At the r²SCAN+rVV10 level, VMoS<sub>4</sub>F (space group P-1) shows a volume of 18 Å³/atom.